Computed values

rev-vdW-DF2 on r²SCAN+rVV10 geometries predicts that one Ta atom on free-standing pristine monolayer h-BN, at 6% biaxial tension (remark: not checked against measurements; assumes that the spin changes freely) has a cross-layer diffusion barrier starting at the landing site of 1.90 eV.
rev-vdW-DF2 on r²SCAN+rVV10 geometries predicts that one V atom on substrate-free monolayer 1H-MoSe₂ with a Mo-centred vacancy including three of its first-shell Se atoms (cut from the top face) (remark: not checked against measurements; leaving the opening costs more) has an out-of-plane diffusion barrier across the sheet from the top side, from the landing site of 0.76 eV and a through-sheet diffusion barrier from below, starting at the landing site of 0.76 eV.
HSE06+rVV10 on r²SCAN+rVV10 geometries predicts that one Ti atom on free-standing pristine monolayer 1H-WSe2, at 2% biaxial tension (remark: not checked against measurements; a trap on the path costs more to leave; assumes that the spin changes freely) has a cross-layer diffusion barrier starting at the landing site of 0.62 eV.
RPBE on r²SCAN+rVV10 geometries predicts that one Mo atom on suspended single-layer 1H-MoS₂ with two adjacent S2 double vacancies, each an empty column (remark: not checked against measurements; a trap on the path costs more to leave; leaving the opening costs more) has a cross-layer diffusion barrier starting at the landing site of 1.59 eV.